First-principles data

| crystal | symmetry | case | functional | remark | result |
|---|---|---|---|---|---|
| Hf4Nb4ZnIn intermetallic | Cmmm | - | rev-vdW-DF2 | - | electronic DOS in a window of about ±0.4 eV centered on the Fermi energy 0.913 states/eV per atom |
| Ga6N2P3As | P3m1 | +3% biaxial strain in the (0001) plane | HISS | - | electronic DOS in a window of about ±0.4 eV centered on the Fermi energy 0.021 states/eV per atom; elastic strain energy 21.75 meV per atom; average in-plane normal stress (+ tensile, − compressive) 6.401 GPa |
| hafnium phosphide Hf3P4 | I-43d | - | r²SCAN | - | electronic DOS in a window of about ±0.4 eV centered on the Fermi energy 0.156 states/eV per atom |
| Ti3Mn2Fe intermetallic | P4/mmm | - | DFT-LDA | - | electronic DOS in a window of about ±0.4 eV centered on the Fermi energy 0.975 states/eV per atom; maximum local spin moment 0.000 Bohr magnetons |
| ordered TiGe0.5Si0.5 | Amm2 | - | r²SCAN | - | electronic DOS in a window of about ±0.4 eV centered on the Fermi energy 0.464 states/eV per atom |
| V3Cr4W5 intermetallic | Imm2 | - | r2SCAN+rVV10 | - | electronic DOS in a window of about ±0.4 eV centered on the Fermi energy 0.540 states/eV per atom; excess enthalpy over a mechanical mixture of Fm-3m VW3 and Fm-3m VCr3 46.90 meV per atom |
| Y2HfP3 | I4/mmm | - | GGA-PBEsol | doubtful: it relaxed to a cell whose proportions differ from the given one's by over 8% | electronic DOS in a window of about ±0.4 eV centered on the Fermi energy 0.254 states/eV per atom; highest Γ-point phonon frequency of the simulation cell 341.6 cm^-1 |
| Co9CuPd2 | Immm | - | r²SCAN | - | electronic DOS in a window of about ±0.4 eV centered on the Fermi energy 0.788 states/eV per atom; spin polarization near the Fermi level -69.03 %; highest Γ-point phonon frequency of the simulation cell 255.9 cm^-1; maximum local spin moment 2.071 Bohr magnetons; excess enthalpy over a mechanical mixture of I4/mmm Co3Pd and I4/mmm Co3Cu 1.375 meV per atom |
| ordered Ta0.5Nb0.5Pd | P4/mmm | - | vdW-DF-cx | - | electronic DOS in a window of about ±0.4 eV centered on the Fermi energy 0.740 states/eV per atom |
| TaNb2V3Mn6 intermetallic | Cmmm | - | GGA-PBEsol | doubtful: it relaxed to a cell whose proportions differ from the given one's by over 8% | electronic DOS in a window of about ±0.4 eV centered on the Fermi energy 0.527 states/eV per atom; G_VRH 104.1 GPa; Young's modulus (Voigt–Reuss–Hill average) 274.3 GPa; highest Γ-point phonon frequency of the simulation cell 350.4 cm^-1; excess enthalpy over a mechanical mixture of P4/mmm NbVMn2 and P4/mmm TaVMn2 0.444 meV per atom; polycrystalline Poisson's ratio ν (Hill average) 0.318 |
| HfSc3Ta4Ga4 | I4mm | -4.5% uniaxial strain along [100] | DFT-LDA | - | electronic DOS in a window of about ±0.4 eV centered on the Fermi energy 0.787 states/eV per atom |
| FeIr5 intermetallic | Cmmm | +2.4% uniaxial strain along [100], other dimensions held | DFT-LDA | - | electronic DOS in a window of about ±0.4 eV centered on the Fermi energy 1.176 states/eV per atom; maximum local spin moment 2.055 Bohr magnetons |
| HfTaNbAl9 | Fmm2 | - | r2SCAN+SOC | - | electronic DOS in a window of about ±0.4 eV centered on the Fermi energy 0.229 states/eV per atom |
| CaCo2SiGe | Fmm2 | - | r²SCAN | - | electronic DOS in a window of about ±0.4 eV centered on the Fermi energy 0.438 states/eV per atom |
| Y3Zn | P4/mmm | - | DFT-LDA | - | electronic DOS in a window of about ±0.4 eV centered on the Fermi energy 1.319 states/eV per atom |
| CrIr3 intermetallic | P2/m | - | r²SCAN | not the ground state | electronic DOS in a window of about ±0.4 eV centered on the Fermi energy 0.844 states/eV per atom; highest Γ-point phonon frequency of the simulation cell 272.3 cm^-1; maximum local spin moment 2.510 Bohr magnetons |
| titanium tantalum aluminum carbide Ti3Ta3Al2C4 | P-3m1 | - | TM | - | electronic DOS in a window of about ±0.4 eV centered on the Fermi energy 0.304 states/eV per atom |
| Co3NiCu2In2 | Fmmm | - | GGA-PBEsol | - | electronic DOS in a window of about ±0.4 eV centered on the Fermi energy 1.101 states/eV per atom; spin polarization near the Fermi level -63.36 %; G_VRH 61.78 GPa; Young's modulus (Voigt–Reuss–Hill average) 164.5 GPa; highest Γ-point phonon frequency of the simulation cell 271.1 cm^-1; maximum local spin moment 1.257 Bohr magnetons |
| HfZrZnIn intermetallic | I4/mmm | - | r²SCAN | - | electronic DOS in a window of about ±0.4 eV centered on the Fermi energy 0.744 states/eV per atom; highest Γ-point phonon frequency of the simulation cell 205.5 cm^-1; excess enthalpy over a mechanical mixture of P4/mmm Zr2ZnIn and P4/mmm Hf2ZnIn -2.924 meV per atom |
| FrPtCl5F | Cm | - | GGA-PBEsol | - | electronic DOS in a window of about ±0.4 eV centered on the Fermi energy 1.108 states/eV per atom; highest Γ-point phonon frequency of the simulation cell 503.9 cm^-1 |
| Rh2Al3 intermetallic | I4/mmm | - | GGA-PBEsol | - | electronic DOS in a window of about ±0.4 eV centered on the Fermi energy 0.471 states/eV per atom; highest Γ-point phonon frequency of the simulation cell 385.9 cm^-1 |
| GaB2N2P | P3m1 | - | rVV10 | - | electronic DOS in a window of about ±0.4 eV centered on the Fermi energy 0.105 states/eV per atom |
| lanthanum nickel platinum silicide La4NiPt3Si4 | C2 | - | r²SCAN | - | electronic DOS in a window of about ±0.4 eV centered on the Fermi energy 0.637 states/eV per atom |
| In3V2NiSe6 | P-62m | - | GGA-PBEsol | - | electronic DOS in a window of about ±0.4 eV centered on the Fermi energy 0.713 states/eV per atom; spin polarization near the Fermi level 26.54 %; highest Γ-point phonon frequency of the simulation cell 306.1 cm^-1; maximum local spin moment 0.944 Bohr magnetons |
| Ag2Sb2O7 | C2/m | - | r2SCAN+rVV10 | - | electronic DOS in a window of about ±0.4 eV centered on the Fermi energy 0.276 states/eV per atom |
| W4V2CN5 | P3m1 | - | mBEEF | - | electronic DOS in a window of about ±0.4 eV centered on the Fermi energy 0.536 states/eV per atom |
| InGaAl2Sb3As | Cm | - | r²SCAN | - | electronic DOS in a window of about ±0.4 eV centered on the Fermi energy 0.447 states/eV per atom; G_VRH 24.73 GPa; Young's modulus (Voigt–Reuss–Hill average) 65.46 GPa; highest Γ-point phonon frequency of the simulation cell 233.9 cm^-1; polycrystalline Poisson's ratio ν (Hill average) 0.324; longitudinal wave velocity of the polycrystalline aggregate 3.975 km s⁻¹ |
| cobalt aluminum silicide Co2Al3Si | Pn-3m | - | GGA-PBEsol | - | electronic DOS in a window of about ±0.4 eV centered on the Fermi energy 0.622 states/eV per atom; G_VRH 55.04 GPa; Young's modulus (Voigt–Reuss–Hill average) 146.0 GPa; highest Γ-point phonon frequency of the simulation cell 368.4 cm^-1; excess enthalpy over a mechanical mixture of Fm-3m CoSi2 and Fm-3m CoAl2 -9.201 meV per atom; polycrystalline Poisson's ratio ν (Hill average) 0.326 |
| indium copper gallium oxide In2CuGa3O6 | C2/m | -1.5% biaxial strain in the (001) plane | N12 | - | electronic DOS in a window of about ±0.4 eV centered on the Fermi energy 0.217 states/eV per atom |
| TaSbAs | P1 | - | DFT-LDA | - | electronic DOS in a window of about ±0.4 eV centered on the Fermi energy 0.160 states/eV per atom |
| Ba3CaAg4Sn4 intermetallic | C2 | - | rev-vdW-DF2 | - | electronic DOS in a window of about ±0.4 eV centered on the Fermi energy 0.367 states/eV per atom |
| hafnium titanium sulfide Hf5TiS6 | P-62m | +2% biaxial strain in the (0001) plane | DFT-LDA | - | electronic DOS in a window of about ±0.4 eV centered on the Fermi energy 0.174 states/eV per atom; elastic strain energy 10.43 meV per atom; average in-plane normal stress (+ tensile, − compressive) 5.298 GPa |